First-principles data

Cu2PbSrO2S2 in P3m1 by mBEEF => calculated band gap 0.00 eV
IrBiTe in P213 by HSE06 hybrid DFT => calculated band gap 0.96 eV
TaSe2 in R-3m, +1.12% shear strain between [1-100] and [11-20] by HSEsol+SOC => calculated band gap 0.00 eV [experimental value: unstrained TaSe2 (phase not stated): band gap 0 eV (a metal, no gap)]
ScLa4 in I4/m by HSE06 hybrid DFT => calculated band gap 0.00 eV
Al3Ga5N6As2 in P3m1 by r2SCAN meta-GGA => calculated band gap 0.00 eV
Nb5Ni in P4/mmm by HSE06 hybrid DFT => calculated band gap 0.00 eV
fct PtCo, +1% uniaxial strain along [001] by PBEsol+DMFT => calculated band gap 0.00 eV [experimental value: unstrained PtCo (phase not stated): band gap 0 eV (metallic, no gap)]
Hf3Zn2Ga in P4/mmm by DFT (PBEsol) => calculated band gap 0.00 eV